r2SCAN gives hafnium-doped wurtzite AlN (6.25% of the cation sites) with 2.08% compensating cation vacancies ((0001) film at -1% biaxial strain, one quasi-random Al44Hf3N48 cell) (remark: not checked against measurements) a v_L along c at constant D of 9.84 km s⁻¹.
PBEsol ΔSCF on r2SCAN+rVV10 geometries predicts that a surface Zn atom (bonded to 4 O; 2.6 Å below the adsorbate-free surface's top heavy atom) beside the adsorbed product of the step O-H* + O-HfCl3* → (O)2HfCl2* + HCl (earlier: HfCl4 binds at O-H and loses Cl as HCl) on amorphous InGaZnO₄ bearing 6.9 OH groups per square nanometer (coverage 0.86 per nm²) (remark: its lab check passed, but had no case like this; one small patch, and a learned potential made the glass; the surface is metastable, as it has a lower form; the product may have lower forms) has a Zn 2p3/2 chemical shift referenced to the substrate's own Zn 2p3/2 line of 0.19 eV.
DD-PBE0 on HSE06 geometries predicts that a missing O atom (VO) in monoclinic ordered Hf₀.₅Zr₀.₅O₂ [No. 7] (polar orthorhombic phase, Hf and Zr in alternate (001) planes, charge +1, spin 1/2, on the O site with 1 Hf and 2 Zr at a mean 2.11 Å, about C1 symmetry, nucleus: O with 2 Zr at 2.11 to 2.36 Å and 2 Hf at 2.18 to 2.19 Å, 4.5 Å from the atom with the most spin) has an isotropic part of the ¹⁷O hyperfine tensor of -10.1 MHz, an anisotropic part b of the ¹⁷O hyperfine interaction (A∥ = a_iso + 2b) of -3.86 MHz, an oxygen-17 quadrupole coupling constant (QCC) of -0.87 MHz and a N↑ − N↓ in the atom's Voronoi cell of 0.061 electrons.
transition-state theory on HSE06-D3(BJ)//r2SCAN+rVV10 gives the reaction SiHCl3(g) → SiCl3* + H* (dissociative adsorption) at two neighbouring atoms of a step's edge (bare Si and bare Si) on otherwise H-covered Si(001)-2×1 with unrebonded SB steps (4.73 nm² cell) (remark: r2SCAN+rVV10 missed its lab check on barriers; a spin crossing wasn't calculated; its electronic state is in doubt) a common logarithm of the barrier-crossing frequency per free site, in s⁻¹, from the gas at 1 Torr and 400 °C of 2.3, a common logarithm of the barrier-crossing frequency per free site, in s⁻¹, from the gas at 1 Torr and 600 °C of 2.2, a common logarithm of the barrier-crossing frequency per free site, in s⁻¹, from the gas at 1 Torr and 800 °C of 2.2, a common logarithm of the barrier-crossing frequency per free site, in s⁻¹, from the gas at 1 Torr and 1000 °C of 2.2, a log10(k/s⁻¹) from the adsorbed state at 400 °C of 9.4 and a log10(k/s⁻¹) from the adsorbed state at 600 °C of 10.1.